crystal & case & method & remark & result \\
\hline
amorphous Ga$_{2}$O$_{3}$ (a-Ga$_{2}$O$_{3}$) & O atom (bonded to 3 Ga; 3.17 Å from the defect) at an O vacancy (charge 0; the missing O was bonded to 3 Ga; nearest metals Ga at 1.4 Å, Ga at 1.7 Å, Ga at 2.5 Å, Ga at 3.3 Å and Ga at 3.4 Å) & LAK on r2SCAN geometries & such values missed their lab check; a learned potential made the glass & quadrupole coupling C_Q of ¹⁷O 5.34 MHz \\
amorphous 2:3:1 indium-gallium-zinc oxide & O atom (bonded to 1 In and 2 Ga at 1.86 to 2.24 Å), quenched sample no. 6, free of defects & r2SCAN & such values missed their lab check; a learned potential made the glass; the sign means little, as η is near 1 & quadrupole coupling C_Q of ¹⁷O 6.32 MHz; field-gradient asymmetry η 0.94 \\
amorphous indium-zinc oxide (1:3 In:Zn) & O atom (bonded to 1 In and 3 Zn; 2.94 Å from the defect) at an O vacancy holding two H (charge +2; as one H on metal and a hydroxyl; the missing O was bonded to 4 Zn; nearest metals Zn at 1.9 Å, Zn at 1.9 Å, Zn at 2.1 Å, Zn at 3.2 Å and Zn at 3.4 Å) & r2SCAN & such values missed their lab check; a learned potential made the glass & quadrupole coupling C_Q of ¹⁷O 3.08 MHz; field-gradient asymmetry η 0.30 \\
amorphous gallium-zinc oxide (2:1 Ga:Zn) & O atom (bonded to 3 Ga at 1.89 to 1.92 Å), quenched sample no. 3, free of defects & r2SCAN & such values missed their lab check; a learned potential made the glass & quadrupole coupling C_Q of ¹⁷O 5.94 MHz; field-gradient asymmetry η 0.29 \\
amorphous gallium-zinc oxide (1:2 Ga:Zn) & O atom (bonded to 4 Zn; 3.93 Å from the defect) at an O vacancy (charge +2; the missing O was bonded to 1 Ga and 3 Zn; nearest metals Zn at 2.3 Å, Zn at 2.8 Å, Zn at 3.3 Å, Zn at 3.3 Å and Zn at 3.6 Å) & r2SCAN & such values missed their lab check; a learned potential made the glass; includes a lasting rearrangement of the glass & quadrupole coupling C_Q of ¹⁷O 3.83 MHz; field-gradient asymmetry η 0.48 \\
amorphous indium-zinc oxide (5:1 In:Zn) & O atom (bonded to 3 In; to 4 In without the defect; 3.64 Å from the defect) at interstitial H (charge +1; as a hydroxyl; nearest metals Zn at 2.3 Å, In at 2.4 Å, In at 2.4 Å, In at 2.6 Å and In at 3.7 Å) & LAK on r2SCAN geometries & such values missed their lab check; a learned potential made the glass & quadrupole coupling C_Q of ¹⁷O 4.92 MHz \\
amorphous 3:2:1 indium-gallium-zinc oxide & O atom (bonded to 1 In and 2 Ga; 3.44 Å from the defect) at an O vacancy with two H 2.1 and 4.1 Å away (charge +2; as one H on metal and a hydroxyl; the missing O was bonded to 1 In and 2 Ga; the metals nearest to the vacant site are Ga at 2.4 Å, In at 2.5 Å, Ga at 2.6 Å, In at 3.2 Å and In at 3.3 Å) & HSE06 on r2SCAN geometries & such values missed their lab check; a learned potential made the glass & quadrupole coupling C_Q of ¹⁷O 4.31 MHz \\
amorphous 4:1:1 indium-gallium-zinc oxide & O atom (bonded to 2 In and 1 Ga; 3.01 Å from the defect) at an O vacancy with one H 4.0 Å away (charge -1; as H on metal; the missing O was bonded to 4 In; the metals nearest to the vacant site are In at 1.7 Å, In at 1.9 Å, In at 2.0 Å, Zn at 3.7 Å and Ga at 3.8 Å) & r2SCAN & such values missed their lab check; a learned potential made the glass; metals trap two of the electrons, and in HSE06 such forms are almost never as stable as charge +1 & quadrupole coupling C_Q of ¹⁷O 5.15 MHz; field-gradient asymmetry η 0.41 \\
amorphous In-Ga oxide (In:Ga = 1:2) & O atom (bonded to 1 In and 2 Ga; 3.11 Å from the defect) at an O vacancy (charge 0; the missing O was bonded to 1 In and 2 Ga; nearest metals In at 1.7 Å, Ga at 1.8 Å, Ga at 2.8 Å, Ga at 3.1 Å and In at 3.3 Å) & LAK on r2SCAN geometries & such values missed their lab check; a learned potential made the glass; includes a lasting rearrangement of the glass & quadrupole coupling C_Q of ¹⁷O 4.69 MHz \\
amorphous indium-zinc oxide (1:1 In:Zn) & O atom (bonded to 3 In at 2.11 to 2.14 Å), quenched sample no. 6, free of defects & HSE06 on r2SCAN geometries & such values missed their lab check; a learned potential made the glass & quadrupole coupling C_Q of ¹⁷O 4.45 MHz \\
amorphous indium-zinc oxide (1:2 In:Zn) & O atom (bonded to 2 In and 2 Zn; 3.28 Å from the defect) at interstitial H (charge +1; as a hydroxyl; nearest metals Zn at 2.4 Å, Zn at 2.4 Å, Zn at 2.5 Å, Zn at 2.6 Å and In at 2.6 Å) & HSE06 on r2SCAN geometries & such values missed their lab check; a learned potential made the glass; the sign means little, as η is near 1 & quadrupole coupling C_Q of ¹⁷O -1.73 MHz \\
amorphous indium-zinc oxide (1:5 In:Zn) & O atom (bonded to 1 In and 3 Zn; 2.44 Å from the defect) at an O vacancy with one H 2.2 Å away (charge -1; as H on metal; the missing O was bonded to 4 Zn; the metals nearest to the vacant site are Zn at 1.6 Å, Zn at 1.6 Å, Zn at 1.9 Å, Zn at 2.3 Å and Zn at 3.4 Å) & r2SCAN & such values missed their lab check; a learned potential made the glass; it may ionize in a larger cell; metals trap two of the electrons, and in HSE06 such forms are almost never as stable as charge +1 & quadrupole coupling C_Q of ¹⁷O 2.77 MHz; field-gradient asymmetry η 0.38 \\
amorphous In-Ga-Zn oxide (In:Ga:Zn = 1:4:1) & O atom (neighbours Ga at 1.83 Å (which has 5 O), Ga at 1.93 Å (6 O), Zn at 2.10 Å (4 O), Ga at 2.12 Å (5 O); 3.88 Å from the defect) at an O vacancy (charge +2; the missing O was bonded to 1 In, 1 Ga and 1 Zn; nearest metals Zn at 2.2 Å, In at 2.4 Å, Ga at 2.7 Å, Ga at 3.2 Å and Ga at 3.8 Å) & HSE06 on r2SCAN geometries & such values missed their lab check; a learned potential made the glass; the sign means little, as η is near 1 & quadrupole coupling C_Q of ¹⁷O -3.52 MHz; field-gradient asymmetry η 0.88 \\
amorphous Ga-Zn oxide (Ga:Zn = 1:1) & O atom (bonded to 1 Ga and 3 Zn; 3.68 Å from the defect) at an O vacancy (charge +2; the missing O was bonded to 2 Ga and 2 Zn; nearest metals Ga at 1.8 Å, Ga at 2.0 Å, Zn at 2.1 Å, Zn at 2.6 Å and Zn at 3.4 Å) & HSE06 on r2SCAN geometries & such values missed their lab check; a learned potential made the glass & quadrupole coupling C_Q of ¹⁷O -3.36 MHz \\
amorphous In-Ga-Zn oxide (In:Ga:Zn = 4:2:3) & O atom (bonded to 2 In and 2 Zn; 2.64 Å from the defect) at an O vacancy (charge +2; the missing O was bonded to 2 In, 1 Ga and 1 Zn; nearest metals In at 2.1 Å, Zn at 2.3 Å, Ga at 2.5 Å, In at 2.7 Å and In at 3.4 Å) & HSE06 on r2SCAN geometries & such values missed their lab check; a learned potential made the glass & quadrupole coupling C_Q of ¹⁷O 3.37 MHz \\
amorphous In-Ga oxide (In:Ga = 1:1) & O atom (bonded to 2 In and 1 Ga; 3.17 Å from the defect) at interstitial H (charge -1; as a hydroxyl; nearest metals Ga at 2.3 Å, Ga at 2.5 Å, In at 2.5 Å, In at 3.2 Å and In at 3.2 Å) & LAK on r2SCAN geometries & such values missed their lab check; a learned potential made the glass; metals trap two of the electrons, and in HSE06 such forms are almost never as stable as charge +1; includes a lasting rearrangement of the glass & quadrupole coupling C_Q of ¹⁷O 5.09 MHz \\
amorphous In-Ga-Zn oxide (In:Ga:Zn = 10:1:1) & O atom (bonded to 4 In at 2.15 to 2.33 Å), defect-free, quenched sample 6 & HSE06 on r2SCAN geometries & such values missed their lab check; a learned potential made the glass & quadrupole coupling C_Q of ¹⁷O -1.67 MHz \\
amorphous 2:1:3 indium-gallium-zinc oxide & O atom (bonded to 2 In, 1 Ga and 1 Zn at 1.83 to 2.35 Å), quenched sample no. 7, free of defects & r2SCAN & such values missed their lab check; a learned potential made the glass & quadrupole coupling C_Q of ¹⁷O -2.85 MHz; field-gradient asymmetry η 0.60 \\
amorphous gallium-zinc oxide (5:1 Ga:Zn) & O atom (neighbours Ga at 1.83 Å (which has 4 O), Ga at 1.86 Å (4 O), Ga at 1.99 Å (5 O); 2.38 Å from the defect) at an O vacancy holding one H (charge +1; as H on metal; the missing O was bonded to 3 Ga; nearest metals Ga at 1.7 Å, Ga at 2.3 Å, Ga at 2.5 Å, Ga at 2.9 Å and Ga at 3.3 Å) & HSE06 on r2SCAN geometries & such values missed their lab check; a learned potential made the glass & quadrupole coupling C_Q of ¹⁷O 5.78 MHz; field-gradient asymmetry η 0.62 \\
amorphous 2:1:1 indium-gallium-zinc oxide & O atom (bonded to 2 In and 2 Zn at 1.99 to 2.23 Å), quenched sample no. 8, free of defects & r2SCAN & such values missed their lab check; a learned potential made the glass; the sign means little, as η is near 1 & quadrupole coupling C_Q of ¹⁷O -1.65 MHz; field-gradient asymmetry η 0.90 \\
amorphous In-Ga oxide (In:Ga = 2:1) & O atom (bonded to 2 In and 2 Ga; 3.57 Å from the defect) at an O vacancy (charge +2; the missing O was bonded to 2 In and 1 Ga; nearest metals Ga at 2.0 Å, In at 2.2 Å, In at 2.6 Å, In at 3.0 Å and Ga at 3.4 Å) & r2SCAN & such values missed their lab check; a learned potential made the glass & quadrupole coupling C_Q of ¹⁷O 2.95 MHz; field-gradient asymmetry η 0.03 \\
amorphous In$_{2}$O$_{3}$ (a-In$_{2}$O$_{3}$) & O atom (bonded to 4 In; 3.91 Å from the defect) at an O vacancy holding two H (charge 0; as two H on metals; the missing O was bonded to 3 In; nearest metals In at 2.2 Å, In at 2.3 Å, In at 2.4 Å, In at 3.2 Å and In at 3.2 Å) & r2SCAN & such values missed their lab check; a learned potential made the glass & quadrupole coupling C_Q of ¹⁷O -1.90 MHz; field-gradient asymmetry η 0.38 \\
amorphous 1:1:4 indium-gallium-zinc oxide & O atom (bonded to 1 Ga and 2 Zn; 3.65 Å from the defect) at an O vacancy holding two H (charge +2; as one H on metal and a hydroxyl; the missing O was bonded to 2 In and 2 Zn; nearest metals In at 1.9 Å, Zn at 2.1 Å, Zn at 2.2 Å, Ga at 3.1 Å and In at 3.2 Å) & LAK on r2SCAN geometries & such values missed their lab check; a learned potential made the glass & quadrupole coupling C_Q of ¹⁷O 4.82 MHz \\
amorphous 2:1:2 indium-gallium-zinc oxide & O atom (neighbours Ga at 1.89 Å (which has 5 O), Zn at 2.07 Å (3 O), Zn at 2.07 Å (4 O), Zn at 2.12 Å (5 O), Zn at 2.32 Å (4 O); 3.16 Å from the defect) at an O vacancy (charge 0; the missing O was bonded to 1 Ga and 3 Zn; nearest metals Zn at 1.2 Å, Ga at 1.9 Å, Zn at 2.3 Å, Zn at 2.6 Å and Zn at 3.6 Å) & r2SCAN & such values missed their lab check; a learned potential made the glass & quadrupole coupling C_Q of ¹⁷O -2.91 MHz; field-gradient asymmetry η 0.67 \\